At the transition-state theory on r2SCAN+rVV10 level, the reaction O-H* + MoCl5 → O-MoCl4* + HCl at a full inhibitor layer of bis(dimethylamino)dimethylsilane (bound by SiMe2(NMe2)2 + H* → SiC4H12N* + C2H7N; 2.1 per nm²) on amorphous SiO2 with 4.1 OH per 100 Å² of surface (surface cell area 1.45 nm², p = 10 Pa) (remark: not checked against measurements; one patch of a glass that a learned potential made; the slab has a lower form; with estimated vibrations) shows a log10(r_net / s⁻¹) per site at 250 °C, competing reactions neglected of -2.7, a log10(r_net / s⁻¹) per site at 400 °C, competing reactions neglected of -2.4 and a log10(r_net / s⁻¹) per site at 550 °C, competing reactions neglected of -2.1.